{"formula": "Ba4CrCuF12", "sg": "C2/m", "xc": "DFT (r2SCAN)", "remark": "doubtful: the cell and its end members may not have kept one structure", "energy of mixing from Ba2CuF6 and Ba2CrF6 in the Cmce structure [meV/atom]": -60.38}
{"formula": "tetragonal In₂Al₃As₄Sb", "sg": "I4̄m2", "case": "Te-for-As substitution (site 2 of 2), substitution level 1/12", "xc": "PET-OMAD-S (machine-learned potential)", "substitution energy [eV]": 0.1}
{"formula": "ZnTiNb2O8", "sg": "P2", "case": "neutral Ti-on-Nb antisite (4-fold site), 24-atom cell, from the pure elements", "xc": "MACE-MPA-0+D3(BJ) (machine-learned potential)", "remark": "doubtful: the cell's symmetry or starting geometry may have kept it from a lower structure", "defect formation energy [eV]": 0.3}
{"formula": "cubic Mn₂CoAl", "sg": "F4̄3m", "xc": "PBEsol+SOC", "remark": "doubtful: the moment doesn't fit the electron count, so bands are partly filled on this k-mesh", "calculated gap between filled and empty levels [eV]": 0.000}
{"formula": "cubic Ta₃Pt", "sg": "Pm3̄n", "case": "Al-for-Pt substitution, substitution level 1/8", "xc": "r2SCAN+SOC", "remark": "doubtful: it includes the strain energy of another functional's geometry", "substitution energy [eV]": 0.6}
{"formula": "tetragonal Cs₂VCl₄Br₂", "sg": "I4/mmm", "case": "(100) face, slab thickness = 11.0 Å", "xc": "HSE12s", "ionization energy [eV]": 7.5}
{"formula": "SrRh2SiAs", "sg": "I4mm", "case": "(100) surface, 6.2 Å film", "xc": "hybrid DFT (HSE06)", "density of states within about 0.2 eV of the Fermi level [states/eV per atom]": 0.333}
{"formula": "tetragonal MgHfZrPd", "sg": "P4mm", "xc": "HISS", "density of states within about 0.4 eV of the Fermi level [states/eV per atom]": 0.431}
{"formula": "tetragonal Ti₅Ru₄Pd", "sg": "P4/mmm", "case": "neutral Ru vacancy defect (site 1 of 2), simulation box of 40 atoms", "xc": "DFT (r2SCAN)", "density of states within about 0.4 eV of the Fermi level [states/eV per atom]": 0.650}
{"formula": "K2Hg2SO3Cl4", "sg": "P21/m", "case": "neutral O vacancy (2-fold site), 24-atom cell", "xc": "DFT (PBEsol)", "calculated widest gap near the Fermi level [eV]": 1.297, "calculated gap between filled and empty levels [eV]": 1.297}
{"formula": "rhombohedral Ni₂AuSn₄", "sg": "R3̄m", "case": "Cd-for-Au substitution, substitution level 1/4", "xc": "PET-OMat-S (machine-learned potential)", "substitution energy [eV]": 0.6}
{"formula": "orthorhombic Cs₂AlH₃F₂", "sg": "Amm2", "xc": "hybrid DFT (HSE06)", "energy of formation [eV/atom]": -1.5}
{"formula": "orthorhombic TiPtSi₂", "sg": "Pmn2₁", "case": "(010) face, slab thickness = 5.6 Å", "xc": "DFT (r2SCAN)", "work function [eV]": 4.3}
{"formula": "orthorhombic Ni₅As₂", "sg": "Ibam", "case": "(110) face, slab thickness = 10.3 Å", "xc": "hybrid DFT (HSE06)", "density of states within about 0.2 eV of the Fermi level [states/eV per atom]": 0.375}
{"formula": "Mg3Pd2In", "sg": "P4/mmm", "xc": "vdW-DF3-opt1", "density of states within about 0.2 eV of the Fermi level [states/eV per atom]": 0.336}
{"formula": "orthorhombic Al₅P₂Sb₃", "sg": "Imm2", "xc": "hybrid DFT (HSE06)", "calculated band gap [eV]": 1.3}
{"formula": "tetragonal Y₂Sc₂Ge₂N", "sg": "I4/mmm", "case": "(100) face, slab thickness = 10.6 Å", "xc": "DFT (PBEsol)", "calculated band gap [eV]": 0.0}
{"formula": "cubic HfTaAl₄", "sg": "F4̄3m", "case": "neutral Al vacancy defect, simulation box of 24 atoms", "xc": "DFT (PBEsol)", "density of states within about 0.4 eV of the Fermi level [states/eV per atom]": 0.338}
{"formula": "orthorhombic Cu₂NiO₃", "sg": "Pmmn", "xc": "MACE-MPA-0 (machine-learned potential)", "remark": "not the ground state; without LO-TO splitting", "top optical phonon [cm-1]": 501}
{"formula": "monoclinic Ca₂ScBiO₆", "sg": "P2₁/c", "case": "(010) face, slab thickness = 11.5 Å", "xc": "DFT (PBEsol)", "ionization energy [eV]": 6.1}
{"formula": "Zr₂AlSi₂", "case": "(100)-cut slab, ≈8-Å-thick layer with the outermost Al substituted by Sn, indices in the ordered crystal's lattice basis", "xc": "DFT (r2SCAN)", "density of states within about 0.2 eV of the Fermi level [states/eV per atom]": 0.394}
{"formula": "tetragonal ScPd₅In₂", "sg": "I4/mmm", "xc": "rMS-RPBEl", "density of states within about 0.4 eV of the Fermi level [states/eV per atom]": 0.320}
{"formula": "orthorhombic FeAl₆", "sg": "Cmcm", "case": "Ni-for-Al substitution (site 3 of 3), substitution level 1/24", "xc": "DFT (r2SCAN)", "substitution energy [eV]": -0.2}
{"formula": "monoclinic HgSbTeI", "sg": "Cm", "case": "(010) face, slab thickness = 6.4 Å", "xc": "DFT (LDA)", "electron affinity [eV]": 4.3}